Computed values

When the reaction O-H* + MoO2Cl2 → O-MoO2Cl* + HCl at a full inhibitor layer of butylphosphonic acid (bound by BuPO3H2 + OH* → PC4H10O3* + H2O; 3.4 per nm²), less one molecule per cell, on OH-terminated amorphous SiO2 (4.1 OH nm⁻²) (1.45 nm² periodic slab model) is calculated with ωB97M-V//r2SCAN+rVV10 (remark: not checked against measurements; one patch of a glass that a learned potential made; the separated products may be too high; the slab has a lower form), the overall energy change of reaction from isolated reactants to isolated products is -0.35 eV.
We ran r2SCAN+rVV10//rev-vdW-DF2 on the conversion of adsorbed CH3C(CH)(CH3)NH2 and adsorbed oxygen into adsorbed CH3C(C)(CH3)NH2 and adsorbed OH on Ru(0001) (remark: not checked against measurements) and found that its reaction energy for separately adsorbed reactants and products is 0.17 eV.
We ran optB88-vdW//rev-vdW-DF2 on the reaction Al(N(CH3)2)2(dmap)* → Al(N(CH3)2)2* + dmap* on Al/Ni-terminated NiAl(110) (dmap: 1-dimethylamino-2-propoxide) (remark: this method puts whole depositions too far uphill) and found that its reaction energy for separately adsorbed reactants and products is 0.55 eV.
We ran rev-vdW-DF2 on r2SCAN+rVV10 geometries on the reaction Si-O + NH3 → Si-NH2 + H-O of one molecule with one Si-O bond in Si40O40N18C10H14 model of amorphous SiOCN with 11 at.% hydrogen (for one representative 1.64 Å Si–O bond, attacked Si coordinated by 4 O, leaving O by 2 Si, Si–O–Si angle 114°) (remark: the same calculation in r2SCAN+rVV10 missed its lab check on reaction energies; the glass is a bond-switching model) and found that its reaction energy relative to the gas-phase molecule and the pristine glass (negative = exothermic) is 1.48 eV.
We ran r2SCAN+rVV10//rev-vdW-DF2 on SiHN(CH3)2(ads) → N(CH3)2(ads) + SiH(ads) on TiSi(210) (Si termination, cell axes b < c < a) (remark: not checked against measurements) and found that its reaction energy for separately adsorbed reactants and products is 0.66 eV.
We ran r2SCAN+rVV10//rev-vdW-DF2 on SiH3F(ads) → SiH3(ads) + F(ads) on CoSi(100) with mixed Co/Si termination (remark: not checked against measurements; the slab's lower magnetic state isn't used) and found that its reaction energy for separately adsorbed reactants and products is -0.19 eV.
When the conversion of adsorbed CH3OH and adsorbed bromine into adsorbed CH3O and adsorbed HBr on Mo(111) is calculated with optB88-vdW//rev-vdW-DF2 (remark: not checked against measurements), the reaction energy for separately adsorbed reactants and products is 1.35 eV.
When the reaction [C2H3O2]* + Mo(cht)(CO)3 → [C2H3O2]Mo(cht)(CO)2* + CO (Mo(cht)(CO)3 = tricarbonyl(cycloheptatriene)molybdenum) at a full inhibitor layer of acetic acid (bound by AcOH + NH2* → C2H3O2* + NH3; 4.3 per nm²), less one molecule per cell, on a-Si3N4 with 4.3 NH2/nm² and 4.3 NH/nm² (1.16 nm² periodic slab model) is calculated with HSE06-D3(BJ)//r2SCAN+rVV10 (remark: not checked against measurements; its edge-sharing tetrahedra may be unusually reactive; one patch of a glass that a learned potential made; the slab has a lower form), the energy of the adsorbed products relative to the separated reactants is 0.17 eV.
We ran r2SCAN+rVV10//rev-vdW-DF2 on the reaction Mo(cyclo[CCHCHCHCH])* → Mo* + cyclo[CCHCHCHCH]* on Si-terminated tetragonal MoSi2(112) (remark: this method puts whole depositions too far uphill) and found that its reaction energy for separately adsorbed reactants and products is 2.21 eV.
When the reaction Al(CH3CH(CH2)CH3)3* → Al(CH3CH(CH2)CH3)2* + CH3CH(CH2)CH3* on Al-terminated θ-CuAl2(001) is calculated with rev-vdW-DF2 (remark: this method puts whole depositions too far uphill), the reaction energy for separately adsorbed reactants and products is -0.23 eV.
We ran optB88-vdW//rev-vdW-DF2 on the reaction Mo((CH3)3CN)2(N(CH3)2)2(NH)* + H* → Mo((CH3)3CN)2(N(CH3)2)(NH)* + HN(CH3)2* on Mo/N-terminated β-Mo2N(001) (remark: this method puts whole depositions too far uphill; the program warned about an electronic state) and found that its reaction energy for separately adsorbed reactants and products is -1.51 eV.
We ran PBE0-D3(BJ) on r2SCAN+rVV10 geometries on the reaction Ti-O + H2O → Ti-OH + H-O of one molecule with one Ti-O bond in vitreous TiO2 (a single typical 2.02 Å bond between the attacked Ti (bound to 6 O) and the leaving O (bound to 3 Ti, angles to the bond 101° and 138°)) (remark: the same calculation in r2SCAN+rVV10 missed its lab check on reaction energies; a learned potential made the glass; other bonds change too; the search is unsure in glasses with a metal; the attacked bond doesn't fully break) and found that its reaction energy relative to the gas-phase molecule and the pristine glass (negative = exothermic) is 0.98 eV.
When the reaction HfCl4 → HfCl3* + Cl* at a full inhibitor layer of (dimethylamino)dimethyl(octyl)silane (bound by SiMe2(nOct)(NMe2) → SiC11H26N* + CH3*; 1.3 per nm²) on bare W(110) (1.48 nm² cell) is calculated with r2SCAN+rVV10 (remark: not checked against measurements), the energy of the adsorbed products relative to the separated reactants is -1.54 eV.
When the reaction SiH3Br* → SiH2Br* + H* on Si-terminated C49-TiSi2(021) (axes a < c < b) is calculated with rev-vdW-DF2 (remark: not checked against measurements), the reaction energy for separately adsorbed reactants and products is -1.11 eV.
When the reaction Si-O + H2O → Si-OH + H-O of one molecule with one Si-O bond in vitreous ZrSiO4 (for one 1.64 Å Si–O bond chosen for a low-energy transition state, attacked Si bonded to 4 O, leaving O bonded to 1 Si and 2 Zr at 100° and 137° to that bond) is calculated with r2SCAN on r2SCAN+rVV10 geometries (remark: the same calculation in r2SCAN+rVV10 missed its lab check on reaction energies; a learned potential made the glass; other bonds change too; the search is unsure in glasses with a metal; the attacked bond doesn't fully break), the reaction energy relative to the gas-phase molecule and the pristine glass (negative = exothermic) is -0.31 eV.
We ran PBE0-D3(BJ) on r2SCAN+rVV10 geometries on the reaction Si-N + NH3 → Si-NH2 + H-N of one molecule with one Si-N bond in silicon-rich hydrogenated amorphous silicon nitride (SiN:H) with 13% H (modelled as Si52N56H16) (at one 1.78 Å bond picked as typical, with the attacked Si bonded to 3 N and 1 Si, and the leaving N to 3 Si at angles of 116° and 122° to the bond) (remark: the same calculation in r2SCAN+rVV10 missed its lab check on reaction energies; the glass is a bond-switching model; the attacked bond doesn't fully break) and found that its reaction energy relative to the gas-phase molecule and the pristine glass (negative = exothermic) is 1.38 eV.
We ran RPBE//rev-vdW-DF2 on splitting of chemisorbed AlCl3I into adsorbed AlCl3 and an iodine adatom on Al-terminated Al3Ta(110) (remark: this method puts whole depositions too far uphill) and found that its reaction energy for separately adsorbed reactants and products is -0.82 eV.
We ran rev-vdW-DF2 on H2O* dissociation to OH* + H* at the (211) surface of iridium (remark: not checked against measurements) and found that its reaction energy for separately adsorbed reactants and products is -0.73 eV.
When splitting of chemisorbed SiH2F into adsorbed SiH2 and a fluorine adatom on Si-terminated NbSi2(10-12) is calculated with r2SCAN+rVV10//rev-vdW-DF2 (remark: not checked against measurements), the reaction energy for separately adsorbed reactants and products is -0.15 eV.
When the reaction Ru(cyclo[C(CHCH3)CHCHCHCH])* → Ru* + cyclo[C(CHCH3)CHCHCHCH]* on Al-terminated RuAl(100) precovered with 7.4 Al per nm² (periodic surface cell of 1.07 square nanometres) is calculated with rev-vdW-DF2 (remark: this method puts whole depositions too far uphill; an adsorbed state may be short-lived), the reaction energy for separately adsorbed reactants and products is 1.12 eV.
When the reaction Ti(N(CH3)2)(NH2)(Cp)* → Ti(NH2)(Cp)* + N(CH3)2* on N/Ti-terminated TiN(100) is calculated with rev-vdW-DF2 (remark: this method puts whole depositions too far uphill), the reaction energy for separately adsorbed reactants and products is 1.01 eV.
We ran HSE06-D3(BJ)//r2SCAN+rVV10 on the reaction SiMe3(NHSiMe3) → SiMe3* + NHSiMe3* (SiMe3(NHSiMe3) = hexamethyldisilazane) on OH-terminated amorphous HfO2 (6.7 OH nm⁻²) (1.19 nm² periodic slab model) (remark: not checked against measurements; a product has no bond to the surface, and might desorb; one patch of a glass that a learned potential made) and found that its energy of the adsorbed products relative to the separated reactants is -1.15 eV.
When the reaction O-H* + Hf(MeCp)2Me(OMe) → O-Hf(MeCp)2(OMe)* + CH4 (Hf(MeCp)2Me(OMe) = methoxo(methyl)bis(methylcyclopentadienyl)hafnium) on amorphous WO3 with 4.1 OH per nm² (a model of tungsten's native oxide) (1.46 nm² cell) is calculated with r2SCAN+rVV10 (remark: not checked against measurements; one patch of a glass that a learned potential made), the energy of the adsorbed products relative to the separated reactants is -3.27 eV, the overall energy change of reaction from isolated reactants to isolated products is -3.03 eV and the E_des of the gaseous product is 0.25 eV.
We ran optB88-vdW//rev-vdW-DF2 on RhCl(PF3)2* dissociation to Rh(PF3)2* + Cl* at the (111) surface of rhodium (remark: this method puts whole depositions too far uphill) and found that its reaction energy for separately adsorbed reactants and products is -0.04 eV.
When N2O* dissociation to NO* + N* at the (111) surface of nickel is calculated with optB88-vdW//rev-vdW-DF2 (remark: not checked against measurements), the reaction energy for separately adsorbed reactants and products is -1.63 eV.
We ran rev-vdW-DF2 on splitting of chemisorbed AlHCl2 into adsorbed AlCl2 and a hydrogen adatom on Al-terminated Al3Ti(110) (remark: this method puts whole depositions too far uphill) and found that its reaction energy for separately adsorbed reactants and products is 0.02 eV.
When the reaction Si-C + H2O → Si-OH + H-C of one molecule with one Si-C bond in non-crystalline SiCN hydrogenated to 21 at.% H (cell formula Si46N32C26H28) (at one 1.92 Å bond picked for a low transition state, with the attacked Si bonded to 1 H, 1 N and 2 C, and the leaving C to 1 H and 3 Si at angles of 97°, 112° and 133° to the bond) is calculated with rev-vdW-DF2 on r2SCAN+rVV10 geometries (remark: the same calculation in r2SCAN+rVV10 missed its lab check on reaction energies; the glass is a bond-switching model; this glass's gap and easiest reactions may be those of defects), the reaction energy relative to the gas-phase molecule and the pristine glass (negative = exothermic) is -0.99 eV.
We ran RPBE//r2SCAN+rVV10 on the etch step *CuF + *F → CuF2(g) (the Cu is an adatom, and takes F from the terrace) on F-covered Cu(100) (8.9 F atoms per nm² on the terrace) (in-plane supercell area: 1.01 nm2) (remark: not checked against measurements; the open-shell product is less sure) and found that its ΔE_rxn including desorption of the products is 0.72 eV and its desorption energy of the volatile product is 1.52 eV.
When the reaction [C4H12NSi]* + Ru(tmm)(CO)3 → [C4H12NSi]Ru(tmm)(CO)2* + CO (Ru(tmm)(CO)3 = tricarbonyl(trimethylenemethane)ruthenium) at a full inhibitor layer of bis(dimethylamino)dimethylsilane (bound by SiMe2(NMe2)2 + H* → SiC4H12N* + C2H7N; 1.8 per nm²), less one molecule per cell, on amorphous Al2O3 with 7.2 OH per nm² (1.11 nm² cell) is calculated with optB88-vdW//r2SCAN+rVV10 (remark: not checked against measurements; one patch of a glass that a learned potential made; the slab has a lower form), the energy of the adsorbed products relative to the separated reactants is 0.32 eV and the overall energy change of reaction from isolated reactants to isolated products is 0.59 eV.
We ran rev-vdW-DF2 on Al(CH3)(ads) → Al(ads) + CH3(ads) on RhAl(110) with mixed Al/Rh termination (remark: this method puts whole depositions too far uphill) and found that its reaction energy for separately adsorbed reactants and products is 0.88 eV.
When the reaction Ir(C2H4)(Cp)* → Ir(C2H4)* + (Cp)* on Al/Ir-terminated IrAl(110) is calculated with optB88-vdW//rev-vdW-DF2 (remark: this method puts whole depositions too far uphill), the reaction energy for separately adsorbed reactants and products is 0.14 eV.
When the reaction Ni(CH3N(CH2)CH2CH(CH3)O)* → Ni* + CH3N(CH2)CH2CH(CH3)O* on Ni-terminated δ-Ni2Si(100) (axes b < a < c) is calculated with r2SCAN+rVV10//rev-vdW-DF2 (remark: this method puts whole depositions too far uphill), the reaction energy for separately adsorbed reactants and products is -0.22 eV.